Be₂Cd₃Se₅ (Imm2) was studied in DFT (PBEsol) (remark: doubtful), where its average electronic part of the relative permittivity equals 7.208 and its directionally averaged long-wavelength refractive index equals 2.685.
Within DFT (PBEsol), Mo₃V (Fm-3m) (remark: doubtful: two programs disagree under PBEsol) is found to have an optical constant n at 589 nm of 3.641, an Im(ñ) at 589 nm of 3.539 and an Im(ñ) at 193 nm of 2.800.
Ge₂SiN₄ (I-42d) (+1% strain applied along the [001] axis) was studied in hybrid DFT (HSE06), where its average strain perpendicular to the loading direction equals -0.355 %.
Within SCAN+rVV10, AlLi₃La₂Ge₄ (P-4m2) (constrained to the La₂Li₃AlSn₄ lattice) is found to have a calculated Eg of 0.00 eV.
Bi₂Ta (Pnma) was studied in DFT (LDA), where its density of states N(E) averaged over approximately EF ± 0.4 eV equals 0.733 states/eV per atom.
Within MACE-MPA-0 (machine-learned potential), CoCuRbTe₂ (I-4m2) is found to have a bulk modulus K of 21 GPa.
Within DFT (r2SCAN), Sr₃Pb₃N₂Bi₂ (P-3m1) (at 1 GPa) is found to have a cell parameter a of 7.109 angstrom, a unit-cell parameter c of 12.57 angstrom, a theoretical density of 8.035 g/cc, a mean nearest-neighbour (NN) spacing of 2.679 angstrom, a shortest Sr–neighbor distance in the first coordination shell of 2.512 angstrom and a largest Sr–ligand distance in the first coordination shell of 2.577 angstrom.
Within DFT (PBEsol), PbRe₃ (P4mm) is found to have a density of states N(E) averaged over approximately EF ± 0.4 eV of 0.801 states/eV per atom.
Within PBEsol+DMFT, CoAsS (Pmn21) is found to have a maximum long-time d-shell magnetic moment in the paramagnetic phase of 0.000 μ_B and a largest instantaneous d-shell magnetic moment of 1.322 μ_B.
RhRbCs₃O₄ (Cm) was studied in M08-HX, where its total magnetic moment per atom equals 0.33 μB per atom.
Within DFT (r2SCAN), MgCr₄ (I4/m) is found to have a mean atomic volume of 12.5 Å³/atom.
Within DFT (PBEsol), MnFrSb (P4/nmm) is found to have a hole eff. mass (directional harmonic avg.) of 0.779 m_0, a shear modulus (VRH average) of 11.61 GPa, a Hill Young's modulus EH of 27.54 GPa, a maximum spin magnetic moment on a single atom of 3.762 μ_B and a magnetocrystalline anisotropy energy (MAE, easy axis positive) of 0.216 meV per atom.
Ni₂CrS₄ (P-1) was studied in DFT (r2SCAN) (remark: not the ground state), where its density of states N(E) averaged over approximately EF ± 0.4 eV equals 0.478 states/eV per atom and its maximum spin magnetic moment on a single atom equals 2.372 μ_B.
IrFeCaGe₂ (I-4m2) was studied in hybrid DFT (HSE06), where its density of states N(E) averaged over approximately EF ± 0.2 eV equals 0.328 states/eV per atom, its spin polarization near the Fermi level equals 20.84 % and its maximum spin magnetic moment on a single atom equals 2.608 μ_B.
SnCdPb₃S₅ (R3m) was studied in r²SCANh, where its calculated minimum vertical band gap equals 0.936 eV.
NbK₃O₂SeS (Cm) was studied in hybrid DFT (HSE06), where its mean atomic volume equals 29.1 Å³/atom.
NaAl2S3I (Cm) (on the lattice of AgAl2S3I) was studied in DFT (LDA) (remark: doubtful), where its hole eff. mass (directional harmonic avg.) equals 0.751 m_0.
Within EAM (force field), Pd7Pb (Fm-3m) (at 6 GPa) is found to have a mean atomic volume of 15.7 Å³/atom.
Within DFT (PBEsol), Mn₂VSi (P4/mmm) ((001) biaxial strain, ε = +3%) is found to have a cell parameter a of 4.034 angstrom, a unit-cell parameter c of 2.803 angstrom, a theoretical density of 6.875 g/cc, a mean nearest-neighbour (NN) spacing of 2.456 angstrom, a shortest Mn–neighbor distance in the first coordination shell of 2.456 angstrom and a largest Mn–ligand distance in the first coordination shell of 2.456 angstrom.
CdMgSSe (R3m) (constrained to the MgZnSSe lattice) was studied in DFT (PBEsol), where its electron effective mass m* equals 0.17 m_0.
Within DFT (r2SCAN), SnCd₂Sr₃Ge (C2/c) is found to have a formation energy per atom of -0.56 eV per atom.
Within DFT (PBEsol), Cu₂Ag₂EuBaGe₄ (C222) (+1% strain applied along the [001] axis) is found to have a mean atomic volume of 19.8 Å³/atom.
VHf₂S₆ (R-3) (at 2 GPa) was studied in PBEsol+DMFT, where its maximum long-time d-shell magnetic moment in the paramagnetic phase equals 1.018 μ_B, its largest instantaneous d-shell magnetic moment equals 1.908 μ_B and its mass enhancement m*/m equals 1.887.
Mg₆FeGe₂ (P-62m) ((11-20) biaxial strain, ε = -3%) was studied in DFT (r2SCAN), where its cell parameter a equals 7.709 angstrom, its unit-cell parameter c equals 3.057 angstrom, its theoretical density equals 3.579 g/cc, its mean nearest-neighbour (NN) spacing equals 2.752 angstrom, its shortest Mg–neighbor distance in the first coordination shell equals 2.668 angstrom and its largest Mg–ligand distance in the first coordination shell equals 3.159 angstrom.